{"compound": "hydroxylated wurtzite ZnO(0001), with 5.6 bridging OH per nm²", "system": "surface Zn atom (bonded to 3 O, and to S of the adsorbate; 1.4 Å below the adsorbate-free surface's top heavy atom) beside intact adsorbed H2S, coverage 0.92 per nm²", "method": "r2SCAN ΔSCF on r2SCAN+rVV10 geometries", "remark": "its lab check passed, but had no case like this; the slab has an unscreened polarization field; the slab's own field lowers the top's lines by roughly 0.2 eV against the substrate's; at best metastable, as a reacted form is lower; a bond of the surface opens", "ΔEB(Zn 2p3/2) relative to the substrate line [eV]": 0.45, "initial-state component of the Zn 2p3/2 binding energy shift with respect to the substrate line [eV]": 0.52}